LaSc2Si4 (Immm) by r²SCAN → elastic constant (C11) 192 GPa, elastic constant (C12) 77.9 GPa, elastic constant (C13) 33.8 GPa, elastic constant (C22) 142 GPa, elastic constant (C23) 57.9 GPa, elastic constant (C33) 216 GPa
lithium hexafluorogermanate (P4₂/mnm, No. 136) by r²SCAN → elastic constant (C11) 97.4 GPa, elastic constant (C12) 51.7 GPa, elastic constant (C13) 28.7 GPa, elastic constant (C33) 118 GPa, elastic constant (C44) 33.5 GPa, elastic constant (C66) 46.3 GPa
Hf₆MnSb₂ (P6̄2m, No. 189) by r²SCAN → elastic constant (C11) 213 GPa, elastic constant (C12) 99.8 GPa, elastic constant (C13) 81.6 GPa, elastic constant (C33) 148 GPa, elastic constant (C44) 87.7 GPa
Mg3Ni2Ag (P4/mmm) by r²SCAN → elastic constant (C11) 129 GPa, elastic constant (C12) 51.3 GPa, elastic constant (C13) 72.6 GPa, elastic constant (C33) 104 GPa, elastic constant (C44) 67.7 GPa, elastic constant (C66) 53.5 GPa
tantalum diantimonide (C2/m, No. 12) by r²SCAN → elastic constant (C46) 9.8 GPa
F₁₃Nb₂ (P1̄, No. 2) by r²SCAN+rVV10 → elastic constant (C44) 8.4 GPa, elastic constant (C55) 7.6 GPa, elastic constant (C66) 9.0 GPa, elastic constant (C14) -1.2 GPa, elastic constant (C15) 2.6 GPa, elastic constant (C16) 1.2 GPa
Mn(HSO₄)₂·H₂O (P2₁/c, No. 14) by r²SCAN+U+rVV10 → elastic constant (C11) 61.3 GPa, elastic constant (C12) 11.7 GPa, elastic constant (C13) 17.2 GPa, elastic constant (C22) 59.0 GPa, elastic constant (C23) 24.0 GPa, elastic constant (C33) 41.1 GPa
HgMgS₂ (I4̄2d, No. 122) by r²SCAN → elastic constant (C11) 71.0 GPa, elastic constant (C12) 52.1 GPa, elastic constant (C13) 52.5 GPa, elastic constant (C33) 73.7 GPa, elastic constant (C44) 26.4 GPa, elastic constant (C66) 26.3 GPa
LiO₉P₃Zn (P2₁2₁2₁, No. 19) by r²SCAN → elastic constant (C44) 32.3 GPa, elastic constant (C55) 49.7 GPa, elastic constant (C66) 61.0 GPa
B₆Gd₂Ru (Pbam, No. 55) by r²SCAN → elastic constant (C44) 181 GPa, elastic constant (C55) 188 GPa, elastic constant (C66) 196 GPa
Zr2CoRh (Pmn21) by r²SCAN → elastic constant (C44) 44.3 GPa, elastic constant (C55) 51.5 GPa, elastic constant (C66) 65.4 GPa
Hf3GeC2 (P63/mmc) by r²SCAN → elastic constant (C11) 358 GPa, elastic constant (C12) 96.1 GPa, elastic constant (C13) 106 GPa, elastic constant (C33) 333 GPa, elastic constant (C44) 137 GPa
CuO₄PTl (C2/c, No. 15) by r²SCAN → elastic constant (C46) 1.7 GPa
CuIn₅Y (P4/mmm, No. 123) by r²SCAN → elastic constant (C11) 99.0 GPa, elastic constant (C12) 34.8 GPa, elastic constant (C13) 53.3 GPa, elastic constant (C33) 95.9 GPa, elastic constant (C44) 16.7 GPa, elastic constant (C66) 32.2 GPa
C₁₃H₁₈N₂O₇ (P1, No. 1) by r²SCAN+rVV10 → elastic constant (C45) -0.1 GPa, elastic constant (C46) -3.6 GPa, elastic constant (C56) 0.7 GPa
Ag₂La₂O₂SSe (P4mm, No. 99) by r²SCAN → elastic constant (C11) 152 GPa, elastic constant (C12) 53.6 GPa, elastic constant (C13) 52.1 GPa, elastic constant (C33) 91.9 GPa, elastic constant (C44) 31.9 GPa, elastic constant (C66) 47.7 GPa
OSi₁₀Sr₁₀ (Immm, No. 71) by r²SCAN → elastic constant (C44) 31.4 GPa, elastic constant (C55) 33.5 GPa, elastic constant (C66) 39.6 GPa
Ag₂O₅SiTi (P4/nmm, No. 129) by r²SCAN → elastic constant (C11) 199 GPa, elastic constant (C12) 97.0 GPa, elastic constant (C13) 92.5 GPa, elastic constant (C33) 166 GPa, elastic constant (C44) 8.2 GPa, elastic constant (C66) 49.1 GPa
Hf₃N₈TaY₃ (R3̄m, No. 166) by r²SCAN → elastic constant (C11) 417 GPa, elastic constant (C12) 104 GPa, elastic constant (C13) 107 GPa, elastic constant (C33) 398 GPa, elastic constant (C44) 148 GPa, elastic constant (C14) -13.9 GPa
Al₈O₁₄Si (Pmc2₁, No. 26) by r²SCAN → elastic constant (C11) 366 GPa, elastic constant (C12) 98.8 GPa, elastic constant (C13) 73.4 GPa, elastic constant (C22) 151 GPa, elastic constant (C23) 67.8 GPa, elastic constant (C33) 198 GPa
CaCu₂MgSi₂ (P3̄m1, No. 164) by r²SCAN → elastic constant (C11) 201 GPa, elastic constant (C12) 46.4 GPa, elastic constant (C13) 38.6 GPa, elastic constant (C33) 109 GPa, elastic constant (C44) 42.9 GPa, elastic constant (C14) 8.4 GPa
Ca₃Cs₂O₁₆S₄ (P2₁/c, No. 14) by r²SCAN → elastic constant (C44) 24.7 GPa, elastic constant (C55) 18.7 GPa, elastic constant (C66) 34.2 GPa, elastic constant (C15) 8.7 GPa, elastic constant (C25) -2.1 GPa, elastic constant (C35) 1.7 GPa
F₅Mn₃O (C2/m, No. 12) by r²SCAN+U → elastic constant (C46) 9.3 GPa
Cu₃FePd₁₂ (P4/mmm, No. 123) by r²SCAN → elastic constant (C11) 221 GPa, elastic constant (C12) 156 GPa, elastic constant (C13) 160 GPa, elastic constant (C33) 220 GPa, elastic constant (C44) 82.8 GPa, elastic constant (C66) 79.8 GPa
Ga₈O₈Pt (Fm3̄m, No. 225) by r²SCAN → elastic constant (C11) 352 GPa, elastic constant (C12) 80.6 GPa, elastic constant (C44) 47.9 GPa
Ca₂GaSi (Amm2, No. 38) by r²SCAN → elastic constant (C11) 120 GPa, elastic constant (C12) 22.0 GPa, elastic constant (C13) 23.4 GPa, elastic constant (C22) 90.8 GPa, elastic constant (C23) 24.0 GPa, elastic constant (C33) 95.3 GPa
Mn12N5 (P-31m) by r²SCAN → elastic constant (C11) 199 GPa, elastic constant (C12) 46.4 GPa, elastic constant (C13) 45.6 GPa, elastic constant (C33) 191 GPa, elastic constant (C44) 84.0 GPa, elastic constant (C15) -1.6 GPa
Au₂SnY₂ (P4₂/mnm, No. 136) by r²SCAN → elastic constant (C11) 129 GPa, elastic constant (C12) 78.3 GPa, elastic constant (C13) 64.2 GPa, elastic constant (C33) 108 GPa, elastic constant (C44) 46.3 GPa, elastic constant (C66) 43.1 GPa
AgBiGa₅ (P4/mmm, No. 123) by r²SCAN (remark: elastically unstable) → elastic constant (C11) 69.4 GPa, elastic constant (C12) 39.7 GPa, elastic constant (C13) 57.7 GPa, elastic constant (C33) 94.3 GPa, elastic constant (C44) 6.1 GPa, elastic constant (C66) -2.2 GPa
La2Ru2Ga3 (P-1) by r²SCAN → elastic constant (C44) 45.0 GPa, elastic constant (C55) 67.5 GPa, elastic constant (C66) 14.5 GPa, elastic constant (C14) -0.3 GPa, elastic constant (C15) 4.5 GPa, elastic constant (C16) 8.1 GPa
CuNi₂Si₄ (R3̄m, No. 166) by r²SCAN → elastic constant (C11) 245 GPa, elastic constant (C12) 136 GPa, elastic constant (C13) 70.1 GPa, elastic constant (C33) 324 GPa, elastic constant (C44) 58.1 GPa, elastic constant (C14) 0.9 GPa
AgAl₆Zn (Amm2, No. 38) by r²SCAN → elastic constant (C44) 28.1 GPa, elastic constant (C55) 26.4 GPa, elastic constant (C66) 25.1 GPa